* KBiRu2O6 (Imm2, #44), -4.5% [001] uniaxial strain: r2SCAN a 5.690 Å, b 7.831 Å, c-axis lattice parameter 5.380 Å, calculated density 7.567 g/cm³, mean NN distance 2.066 Å, smallest first-neighbour distance of potassium 2.452 Å
* zinc-blende ZnS, +0.75% shear, axes [001] and [110]: GW (G0W0@PBE) calculated min. direct gap 3.374 eV; vs lab value: unstrained ZnS (sphalerite, F-43m): band gap = 3.6 eV (at Γ)
* AlInGa6Sb6As2 (Imm2), -0.8% uniaxial strain along [010]: r2SCAN strain energy 0.465 meV atom⁻¹, uniaxial stress (tension positive) -0.644 GPa
* PbGe2SnTe5 (P3m1), +2% biaxial strain in the (0001) plane: rev-vdW-DF2 strain energy 3.276 meV atom⁻¹, average in-plane stress (tensile positive) 0.887 GPa
* ordered SnZr0.5Ti0.5O3 (Amm2, #38): MACE-MPA-0+D3(BJ) (machine-learned potential) (remark: doubtful: it relaxed to a cell whose proportions differ from the given one's by over 8%) atomic volume 14.1 Å³/atom
* ordered BaZr0.5Ti0.5O3 (P4/mmm, #123), +2% [110] uniaxial strain: LDA a 4.093 Å, c-axis lattice parameter 8.029 Å, calculated density 6.294 g/cm³, mean NN distance 2.158 Å, smallest first-neighbour distance of zirconium 2.047 Å, maximum first-shell Zr–neighbour separation r_max 2.102 Å
* Fe2Co2Ni (R3m, #160): EAM (force field) (remark: without LO-TO splitting) highest phonon wavenumber at q = 0 (without LO–TO splitting) 291 cm^-1
* TiWTe8 (P422, #89): PET-OMat-S (machine-learned potential) (remark: without LO-TO splitting) highest phonon wavenumber at q = 0 (without LO–TO splitting) 239 cm^-1